{"compound": "single Rh atom adsorbed at the B step edge (triangular microfacet) of Ru(0001)", "method": "transition-state theory on r²SCAN+rVV10 with PBEsol's prefactor", "remark": "this method missed its lab check on barriers; the program warned about an electronic state; the slab's magnetism may be an artefact", "rate per path of descending the step by a hop (25 °C) [s⁻¹]": 9600, "rate per path of descending the step by a hop (100 °C) [s⁻¹]": 450000, "rate per path of descending the step by a hop (250 °C) [s⁻¹]": 3.5e+07, "rate per path of descending the step by a hop (400 °C) [s⁻¹]": 4e+08}
{"compound": "bare monoclinic ZrO2(-111)", "system": "ordered monolayer of the alcohol C18H38O (R-OH → RO* + H*, R = octadecyl, H* on a surface anion), 2.25 molecules per nm², 1 per cell", "method": "optB88-vdW on rev-vdW-DF2 geometries", "remark": "not checked against measurements", "reaction energy per molecule (from the uncoated surface and the gas, negative if favourable) [eV]": -3.49}